At the r2SCAN level, an In atom (bonded to 5 O; 2.62 Å from the defect) at an O vacancy holding two H (charge 0; as two H on metals; the missing O was bonded to 2 Ga and 1 Zn; nearest metals Ga at 1.9 Å, Zn at 2.1 Å, Ga at 2.2 Å, In at 3.4 Å and Ga at 3.7 Å) in amorphous InGaZnO4 of low density (5.24 g/cm³) (remark: not checked against measurements; a learned potential made the glass; with the core hole its sign may differ) shows an initial-state contribution to the In 1s binding energy shift from the average over In atoms in the defect-free film of 0.38 eV and a change in the atom's initial-state In 1s binding energy on introducing the defect of 0.04 eV.
At the r2SCAN level, an In atom (bonded to 5 O; 3.93 Å from the defect) at an O vacancy holding two H (charge +2; as one H on metal and a hydroxyl; the missing O was bonded to 1 In, 1 Ga and 2 Zn; nearest metals Ga at 1.8 Å, Zn at 2.1 Å, In at 2.5 Å, Zn at 2.9 Å and Zn at 3.5 Å) in In-Ga-Zn oxide (amorphous, 4:2:3 metal atomic ratio) (remark: not checked against measurements; a learned potential made the glass; without the cell's charged background, about 0.2 eV higher per unit of positive charge; with the core hole its sign may differ) shows an initial-state contribution to the In 1s binding energy shift from the average over In atoms in the defect-free film of 0.31 eV and a change in the atom's initial-state In 1s binding energy on introducing the defect of 0.13 eV.